According to r²SCAN+rVV10, NaYAsBr (11$\bar{2}$0) (R3m, No. 160) (film 8.2 angstroms in thickness) (remark: doubtful: it includes the strain energy of another functional's geometry) has a surface formation energy of 0.84 J m-2.

At the DFT (PBE) level, the (010) surface of PdNiGeSi (Pmc21) (5.9 Å film) shows a surface formation energy of 1.50 J m-2.

At the DFT (PBE) level, rock salt HfC (1 1 0) (film 6.5 angstroms in thickness) (remark: doubtful: it includes the strain energy of another functional's geometry) shows a surface formation energy of 3.70 J m-2. Experiment gives HfC (phase not stated) a mean surface energy of 2.13 J/m² (1723 K, multiphase equilibrium).

According to DFT (PBEsol), CsCl-type AlPd (1 1 0) (film 6.5 angstroms in thickness) has a surface formation energy of 1.40 J m-2.

According to MACE-MPA-0 (machine-learned potential), Mo$_{2}$N (10$\bar{1}$1) (R$\bar{3}$m, No. 166) (film 4.9 angstroms in thickness) has a surface formation energy of 1.62 J m-2.

According to DFT (PBEsol), TeS$_{3}$ (1 1 1) (Im$\bar{3}$m, No. 229) (film 6.4 angstroms in thickness) (remark: doubtful: it includes the strain energy of another functional's geometry) has a surface formation energy of 0.65 J m-2.

According to RPBE, the (10-10) surface of w-BN (P63mc) (11.0 Å film) (remark: doubtful: it includes the strain energy of another functional's geometry) has a surface formation energy of 2.04 J m-2.

According to DFT (PBE), Ti$_{2}$Pd$_{3}$ (0 0 1) (Cmcm, No. 63) (film 9.1 angstroms in thickness) (remark: doubtful: it includes the strain energy of another functional's geometry) has a surface formation energy of 1.62 J m-2.